Computed values

HSE06 predicts that Ba2ZrO3 (space group Immm) has a calculated energy gap of 0.00 eV.

r2SCAN+rVV10 gives Ba2PtUS6 (space group I4/m, No. 87) a calculated energy gap of 0.84 eV.

HSE06 predicts that CsRbHBr3 (space group Cmcm) has a calculated energy gap of 5.12 eV.

HSE06 gives MnReF6 (space group R-3, No. 148) a calculated energy gap of 4.10 eV.